Simulation summary

[r²SCAN+SOC] RuH (Fm-3m), (110) surface, 9.8 Å film (remark: doubtful: it includes the strain energy of another functional's geometry): surface energy = 2.4 J/m²
[HSE06] Li₃Tl (Fm3̄m), neutral vacancy on the Li sublattice (next to 8 Li), 32-atom supercell: D(E) averaged from about 0.4 eV below to about 0.4 eV above E_F = 0.339 states/eV per atom
[PBEsol] D03 Fe₃Ga (remark: doubtful: the average over energy may be far from the value at the Fermi level itself, and can even change the other way): D(E) averaged from about 0.4 eV below to about 0.4 eV above E_F = 0.995 states/eV per atom
[PBEsol] Cu2RhSe4 (P2/m): lowest zone-center optical phonon frequency (negative if imaginary) = 71.22 cm^-1